{"compound": "Hf5Ge2Sb2", "space_group": "No. 64", "method": "DFT (r2SCAN)", "width of the spectral range with hyperbolic behavior [eV]": 0.00, "chroma √(a*² + b*²)": 4, "L*": 72, "a* (CIE 1976 L*a*b*)": 2, "CIE 1976 colour parameter b*": 3, "minimum ħω_p over polarizations [eV]": 1.89}
{"compound": "Pd5AgP", "space_group": "P4/mmm", "method": "DFT (r2SCAN)", "width of the spectral range with hyperbolic behavior [eV]": 0.00, "chroma √(a*² + b*²)": 3, "L*": 79, "a* (CIE 1976 L*a*b*)": 1, "CIE 1976 colour parameter b*": 3, "minimum ħω_p over polarizations [eV]": 4.83}
{"compound": "Ga4As3N", "space_group": "P-43m", "method": "DFT (r2SCAN)", "width of the spectral range with hyperbolic behavior [eV]": 0.00, "chroma √(a*² + b*²)": 7, "L*": 61, "a* (CIE 1976 L*a*b*)": 1, "CIE 1976 colour parameter b*": -7, "fraction of incident solar radiation absorbed by a flat surface [%]": 70}
{"compound": "Ti7TaC8", "space_group": "No. 225", "method": "DFT (r2SCAN)", "width of the spectral range with hyperbolic behavior [eV]": 0.00, "chroma √(a*² + b*²)": 2, "L*": 73, "a* (CIE 1976 L*a*b*)": 2, "CIE 1976 colour parameter b*": -2, "minimum ħω_p over polarizations [eV]": 4.50}